{"formula": "RuAl2", "sg": "I4/mmm", "case": "uniaxial [110] strain of +2%, laterally clamped", "xc": "AM05", "strain-induced change in total energy [meV atom⁻¹]": 5.814, "applied uniaxial stress (σ > 0 for tension) [GPa]": 6.708}
{"formula": "IrCuNi2Al4", "sg": "R-3m", "xc": "PET-OMat-S (machine-learned potential)", "formation enthalpy [eV atom⁻¹]": -0.62}
{"formula": "SbN2F5", "sg": "Immm", "xc": "TASK", "conduction-band effective mass [mₑ]": 1.53}
{"formula": "Hf7W6O30", "sg": "P3", "xc": "vdW-DF3-opt1", "average volume per atom [A^3/atom]": 13.6}
{"formula": "In5GaN5As", "sg": "Cm", "case": "+1% (001) biaxial strain", "xc": "DFT-PBEsol", "average volume per atom [A^3/atom]": 16.6}
{"formula": "Zn9Se8", "sg": "Fm-3m", "case": "same cell size and shape as Co9Se8", "xc": "DFT-PBEsol", "electronic density of states near the Fermi level (within about 0.4 eV) [states/eV per atom]": 0.158}
{"formula": "orthorhombic distrontium silicide", "xc": "MS2", "conduction-band effective mass [mₑ]": 0.26}
{"formula": "Cu2AuInTiSe4", "sg": "P-42m", "xc": "PET-OMat-S (machine-learned potential)", "remark": "without LO-TO splitting", "highest optical phonon frequency at Γ [cm-1]": 327}
{"formula": "MgBi2O6", "sg": "C2/m", "xc": "DFT-r2SCAN", "mean bond length between the Mg site and its 4 nearest neighbours [Å]": 2.145}
{"formula": "Mg2CdZnTe4", "sg": "Pm", "xc": "SevenNet-l3i5 (machine-learned potential)", "Voigt–Reuss–Hill shear modulus [GPa]": 13.22, "modulus of elasticity (Hill average) [GPa]": 35.25, "Hill-averaged Poisson ratio": 0.334, "longitudinal sound velocity vl (polycrystalline) [km s⁻¹]": 3.417, "polycrystalline shear wave velocity [km s⁻¹]": 1.707, "θD from the mean sound velocity [K]": 176.5}
{"formula": "Ta3MoN2", "sg": "P3m1", "case": "+1.5% (0001) biaxial strain", "xc": "DFT-PBEsol", "electronic density of states near the Fermi level (within about 0.2 eV) [states/eV per atom]": 0.492, "strain-induced change in total energy [meV atom⁻¹]": 6.044, "average in-plane normal stress (+ tensile, − compressive) [GPa]": 5.167}
{"formula": "BaPdSb", "sg": "P63/mmc", "xc": "DFT-HSE06", "average volume per atom [A^3/atom]": 30.2}
{"formula": "LaWO4", "sg": "Cmmm", "xc": "DFT-r2SCAN", "mass density [g/cm^3]": 7.409, "avg. NN distance rNN [Å]": 2.025, "length of lattice vector a [Å]": 7.165, "lattice parameter b [Å]": 7.196, "unit-cell edge length c [Å]": 3.362, "mean bond length between the La site and its 6 nearest neighbours [Å]": 2.397}
{"formula": "Tl3TeO3F3", "sg": "R3", "xc": "DFT (LDA)", "conduction-band effective mass [mₑ]": 0.75}
{"formula": "BaPbTa2O6", "sg": "P4/mmm", "case": "-2% (001) biaxial strain", "xc": "DFT-PBEsol", "electronic density of states near the Fermi level (within about 0.2 eV) [states/eV per atom]": 0.316, "strain-induced change in total energy [meV atom⁻¹]": 15.94, "average in-plane normal stress (+ tensile, − compressive) [GPa]": -9.791}
{"formula": "Ag6InGe", "sg": "Fmmm", "xc": "DFT-r2SCAN", "mass density [g/cm^3]": 9.601, "avg. NN distance rNN [Å]": 2.872, "length of lattice vector a [Å]": 5.995, "lattice parameter b [Å]": 8.284, "unit-cell edge length c [Å]": 11.63, "mean bond length between the Ag site and its 10 nearest neighbours [Å]": 2.931}
{"formula": "TiAlCu3", "sg": "R-3m", "case": "R-3m-ordered, unlike-pair fraction 57%", "xc": "DFT-r2SCAN", "total magnetic moment per atom [μ_B/atom]": 0.10}
{"formula": "Sn3Pb3C4Ge2", "sg": "Pmm2", "case": "uniaxial strain ε = -2% along [100]", "xc": "DFT-PBEsol", "calculated band gap [eV]": 0.00}
{"formula": "Mg3ZnIn2P2N8", "sg": "P1", "case": "on the lattice of Mg3ZnGa2P2N8", "xc": "DFT-PBEsol", "mh* (harmonic average over directions) [mₑ]": 1.222}
{"formula": "Ta3Co2Mo4", "sg": "P-3m1", "xc": "optB88-vdW", "remark": "doubtful: it includes the strain energy of another functional's geometry", "formation enthalpy [eV atom⁻¹]": 0.14}
{"formula": "CaMnO3", "sg": "Pm-3m", "xc": "HSE12s", "remark": "not the ground state", "highest spin moment of any atom [Bohr magnetons]": 2.693, "measured": "CaMnO3 (perovskite, Pnma): ordered moment 2.7 μB (for Mn, 97% of Mn as Mn4+)"}
{"formula": "CsCdP3O6", "sg": "R3", "xc": "MACE-MPA-0 (machine-learned potential)", "average volume per atom [A^3/atom]": 18.5}
{"formula": "CoSn", "sg": "P2_1/c", "xc": "DFT-PBEsol", "average volume per atom [A^3/atom]": 15.2}
{"formula": "LiNGeO", "sg": "R-3", "xc": "DFT-r2SCAN", "conduction-band effective mass [mₑ]": 0.81}